Calculated properties

r²SCAN with HSE06 band edges predicts that O vacancy in Bi12SnO20 [I23] (site 8c at 0.19 0.19 0.19, in the growth that favours it most) (remark: further charges may be stable) has a formation energy with the Fermi level at midgap of 0.36 eV.

DFT (r2SCAN) gives a fluorine–carbon defect pair (F_i–C_O) in alpha-quartz silicon dioxide [P3221] (remark: C_O–F_i can rearrange into a lower defect; F_i can rearrange into a lower defect) an E_bind for C_O^•• + F_i′ ⇌ (C_O-F_i)^• (energy released on pairing) of 4.99 eV, an E_bind for C_O^× + F_i^× ⇌ (C_O-F_i)^× (energy released on pairing) of 4.18 eV and an E_bind for C_O^× + F_i′ ⇌ (C_O-F_i)′ (energy released on pairing) of 0.74 eV.

DFT (r2SCAN) predicts that a random alloy of RuSi0.733Zr0.267 [Pm-3m] has a mixing energy of 0.8 meV per atom, a mixing enthalpy interaction parameter of 0.008 eV per shared site, a density of 8.88 g/cm³ and a relative volume of mixing ΔV_mix/V_Vegard of 0.6 %.

r²SCAN+rVV10 gives the (010) Ba2YGaTe5 surface [Cmc21] (top layer YTe, then Te, from the bulk band edges) a conduction band minimum below the vacuum level of 4.42 eV.

r²SCAN+rVV10 gives the (001) LaBiIn2Se4 surface [P2/m] (top layer a half-occupied layer of In, then 2 Se) an outward displacement of the outermost In atoms relative to the slab centre of -0.29 Å.

DFT (r2SCAN) gives a random alloy of In0.75La1.25O3 [Ia-3] (remark: The cell didn't keep the structure that is given, since its atoms moved up to 0.9 Å from their sites, so its values are those of a distorted form) a mixing energy of 79.3 meV per atom, a mixing enthalpy interaction parameter of 0.845 eV per shared site, a density of 6.28 g/cm³ and a relative volume of mixing ΔV_mix/V_Vegard of 0.0 %.

r²SCAN with HSE06 band edges gives a sodium-on-lithium antisite (NaLi) in NaLi3SiO4 [I41/a] (Wyckoff site 16f, x = 0.03, y = 0.09, z = 0.56, optimal growth conditions for forming this defect) a defect formation energy of the +1 charge state for E_F at the valence band edge of -0.73 eV and a defect formation energy of the 0 charge state for E_F at the valence band edge of 0.37 eV.

hybrid DFT (HSE06) predicts that the (010) ZnBeSe2 surface [Pna21] (top layer Se, then ZnBe, pattern: 1 of 2 that end so, from the bulk band edges) has a conduction band minimum below the vacuum level of 2.66 eV.

PBE0 gives a nitrogen–germanium defect pair (NO–GeLa) in hexagonal lanthanum(III) oxide (remark: the host may rearrange around N_O(+2)) an E_bind for Ge_La^• + N_O^•• ⇌ (Ge_La-N_O)^••• (energy released on pairing) of 0.83 eV.

r²SCAN with HSE06 band edges predicts that a substitutional fluorine impurity at the oxygen site (FO) in Sr2Bi2O2S3 [C2/m] (growth conditions most conducive to defect formation) has a defect formation energy of the +1 charge state for E_F at the valence band edge of -0.52 eV, a defect formation energy of the 0 charge state for E_F at the valence band edge of 1.04 eV and a defect formation energy of the -1 charge state for E_F at the valence band edge of 2.89 eV.

DFT (r2SCAN) gives the (103) Sc4In2O surface [I4/mmm] (top layer In, then 3 Sc) an E_vac − E_F of 3.94 eV.

hybrid DFT (HSE06) gives the (001) KHgSbS3 surface [C2/c] (top layer K, then Sb, from the bulk band edges) a conduction band minimum below the vacuum level of 2.25 eV.

CCSD(T) embedded in RPA+ predicts that interstitial germanium diffusion in tetragonal strontium titanium oxide (+4 charge state) (remark: r2SCAN's value in the smaller cell, where this and the later corrections are taken, differs from the larger cell's by 0.22 eV; this method missed its lab check) has a 3D migration barrier of 0.73 eV.

r²SCAN+rVV10 predicts that the (0001) surface of CdIn4Sb4Se [R3m] (ending in In over Sb and Cd and, on the other side, ending in Sb over In, Sb, In, Sb, In and Se) has an averaged surface energy E_surf of 0.96 J m-2 and a mean surface stress (f_xx + f_yy)/2 (tension positive) of 0.3 N/m.

r²SCAN+rVV10 gives the (011) SrAg2SiSe4 surface [I222] (top layer a half-occupied layer of Sr, then Se) a surface energy γ of 0.53 J m-2.

r²SCAN+rVV10 with HSE06 band edges gives Eu on Na's site in Na2PbI4 [Cmmm] a PL band width W(300 K) for hole capture by the -1 state of 0.43 eV.